DFT results

Ge2MgSSe2 in P-3m1 was studied in PBEsol, where its elastic constant C33 equals 106.2 GPa, its elastic constant C44 equals 50.89 GPa, its Poisson's ratio (Hill average) equals 0.245, its longitudinal speed of sound in a polycrystal equals 5.056 km/s, its transverse speed of sound in a polycrystal equals 2.939 km/s and its elastic Debye temperature equals 354.8 K.